Task: estimate the r2SCAN+U result for CaFeO2 [P21/m].
Answer: largest atomic moment 3.38 μB, magnetisation 0.00 T and lead of parallel spins over the best other order -16 meV per magnetic atom

In experiments on TiN (Fm-3m), the formation enthalpy is -336 kJ/mol, or -1.74 eV/atom (NaCl type, 298 K).
Task: estimate the the RPA on formation and cohesion (on r2SCAN's orbitals) result for TiN (titanium nitride) (remark: from hcp Ti).
Answer: formation energy by the RPA -1.76 eV per atom